Simulation summary

SiCl4 adsorbed on Ru/Si-terminated CsCl-type RuSi(110) precovered with 12.3 O per nm², 0.97 nm² cell by rev-vdW-DF2 (remark: the surface itself rearranges; the layer rearranges into a lower form than its reference; an adsorbed state may be short-lived; the layer has a lower arrangement that the search missed; the search may have missed a lower arrangement of the layer; may include a further rebuilding of the surface) => maximum Cl–Si bond distance in the adsorbate 2.04 Å